Computed values

We ran DFT (PBEsol) on aluminum antimonide [P6₃/mmc] (+2% (0001) biaxial strain, out-of-plane dimension fixed) and found that its lowest optical phonon at the zone centre (negative if imaginary) is 99.43 cm⁻¹.

When Ga₄AlAs₃N₂ [C2] (at 16 GPa) is calculated with DFT (r2SCAN), the lowest optical phonon at the zone centre (negative if imaginary) is 108.2 cm⁻¹.

When Ta2MoIr [Fm-3m] is calculated with hybrid DFT (HSE06), the lowest optical phonon at the zone centre (negative if imaginary) is 139.3 cm⁻¹.

When Ca₂BiBr [R3̄m] (under uniaxial strain of -1% in the [0001] direction) is calculated with PET-OMat-S (machine-learned potential), the lowest optical phonon at the zone centre (negative if imaginary) is 27.45 cm⁻¹.

We ran PET-OMAD-S (machine-learned potential) on Mg2SeTe [P3m1] (at 4.5 GPa) and found that its lowest optical phonon at the zone centre (negative if imaginary) is 26.72 cm⁻¹.

When CaAuAl₄Ge₂ [R3̄m] is calculated with hybrid DFT (HSE06), the lowest optical phonon at the zone centre (negative if imaginary) is 68.02 cm⁻¹.

When Al₄GaSb₄As [Imm2] is calculated with PET-MAD-S 1.6 (machine-learned potential), the lowest optical phonon at the zone centre (negative if imaginary) is 50.40 cm⁻¹.

We ran DFT (r2SCAN) on FeB [Cmcm] (+6.75% shear strain between [100] and [001]) and found that its lowest optical phonon at the zone centre (negative if imaginary) is 216.6 cm⁻¹.